Ga on Al's site next to Mg on Al's site in theta-Al2O3 (C2/m) (charge +1, spin 1, on the Al site with 4 O at a mean 1.77 Å and the Al site with 6 O at a mean 1.93 Å, about C1 symmetry) was studied in PBEsol on HSE06 geometries, where its spin population summed over all Al atoms equals -0.02 electrons, its spin population summed over all Ga atoms equals 0.00 electrons, its spin population summed over all Mg atoms equals -0.01 electrons and its spin population summed over all O atoms equals 2.03 electrons.